* WNb3Te6Se2 [No. 44]: r2SCAN meta-GGA Fermi velocity (RMS average) 2.63 10⁵ m/s, unscreened plasma frequency along a 2.21 eV, b-axis plasma frequency 0.57 eV, plasma frequency for light polarized along c 3.04 eV, in-plane ⟨ω_p⟩ (r2SCAN) 2.66 eV
* Ti2AlN [P63/mmc]: r2SCAN meta-GGA Fermi velocity (RMS average) 4.14 10⁵ m/s, unscreened plasma frequency along a 4.14 eV, b-axis plasma frequency 4.14 eV, plasma frequency for light polarized along c 3.54 eV, ω_p,max/ω_p,min 1.17
* tetraindium tritelluride [No. 166]: r2SCAN meta-GGA Fermi velocity (RMS average) 7.50 10⁵ m/s, unscreened plasma frequency along a 5.09 eV, b-axis plasma frequency 5.09 eV, plasma frequency for light polarized along c 4.41 eV
* Ir2Al3 [I4/mmm]: r2SCAN meta-GGA Fermi velocity (RMS average) 3.97 10⁵ m/s
* Au2Y [No. 139]: r2SCAN meta-GGA Fermi velocity (RMS average) 7.50 10⁵ m/s, unscreened plasma frequency along a 4.82 eV, b-axis plasma frequency 4.82 eV, plasma frequency for light polarized along c 5.14 eV
* Al7Os4Ge [No. 99]: r2SCAN meta-GGA Fermi velocity (RMS average) 3.35 10⁵ m/s, unscreened plasma frequency along a 2.06 eV, b-axis plasma frequency 2.06 eV, plasma frequency for light polarized along c 3.45 eV
* cubic perovskite potassium bismuthate [No. 221]: r2SCAN meta-GGA Fermi velocity (RMS average) 2.74 10⁵ m/s, unscreened plasma frequency along a 2.52 eV, b-axis plasma frequency 2.52 eV, plasma frequency for light polarized along c 2.52 eV
* SnCuHf [No. 186]: r2SCAN meta-GGA Fermi velocity (RMS average) 4.98 10⁵ m/s, unscreened plasma frequency along a 2.30 eV, b-axis plasma frequency 2.30 eV, plasma frequency for light polarized along c 4.81 eV